Computed values

crystal & case & functional & remark & BDE at 0 K [eV] \\
\hline
gas-phase dissociation GaMeBr2 → GaMeBr + Br & - & r²SCAN-D4//ωB97X-D3(BJ) & not checked against measurements & 3.76 \\
gas-phase AlCl3(PH3) fragmentation yielding AlCl3 and PH3 & - & B2GP-PLYP-D3(BJ)//ωB97X-D3(BJ) & not checked against measurements & 0.85 \\
the gas-phase dissociation SnF4 → SnF3 + F & - & PBE0-D3(BJ)//ωB97X-D3(BJ) & not checked against measurements & 4.37 \\
gas-phase dissociation Ph → C6H4 (SMILES c1ccccc#1) + H & parent molecule: phenyl radical & ωB97M-V//ωB97X-D3(BJ) & not checked against measurements & 3.63 \\
the gas-phase dissociation InClI → InCl + I & - & r²SCAN-D4//ωB97X-D3(BJ) & not checked against measurements & 1.04 \\
gas-phase dissociation PGMEA → CH3OCH2C(CH3)OC(O)CH3 + H & parent molecule: 1-methoxy-2-propyl acetate & r²SCAN-D4//ωB97X-D3(BJ) & not checked against measurements & 3.90 \\
gas-phase dissociation HfCp(OH)3 → Hf(OH)3 + Cp & - & PBE0-D3(BJ)//ωB97X-D3(BJ) & not checked against measurements & 4.03 \\
splitting of a free HN3 molecule into neutral N2H and N fragments & parent molecule: hydrazoic acid & ωB97M-V//ωB97X-D3(BJ) & not checked against measurements & 4.36 \\
gas-phase dissociation GaMe2(dmp) → GaMe(dmp) + CH3 & dmp: 3-dimethylaminopropyl & ωB97M-V//ωB97X-D3(BJ) & not checked against measurements & 3.35 \\
gas-phase dissociation Ni(CO)2(CNMe) → Ni(CO)2 + CNMe & CNMe: methyl isocyanide & ωB97M-V//ωB97X-D3(BJ) & not checked against measurements & 1.43 \\
splitting of a free O2CH molecule into neutral HCO and O fragments & parent molecule: the neutral radical of the formato ligand & r²SCAN-D4//ωB97X-D3(BJ) & not checked against measurements & 4.59 \\
gas-phase dissociation ZnEt(CF3) → Zn(CF3) + C2H5 & - & r²SCAN-D4//ωB97X-D3(BJ) & not checked against measurements & 2.65 \\
splitting of a free Sn(O)H molecule into neutral SnO and H fragments & - & CCSD(T)//ωB97X-D3(BJ) & not checked against measurements & 0.59 \\
gas-phase dissociation Zr(CH2SiMe3)Cl3 → ZrCl3 + CH2SiMe3 & - & B2GP-PLYP-D3(BJ)//ωB97X-D3(BJ) & not checked against measurements & 3.26 \\
gas-phase dissociation AlCpH2 → AlCpH + H & - & ωB97M-V//ωB97X-D3(BJ) & not checked against measurements & 3.40 \\
the gas-phase dissociation GeH(NH2) → Ge(NH2) + H & - & r²SCAN-D4//ωB97X-D3(BJ) & not checked against measurements & 2.86 \\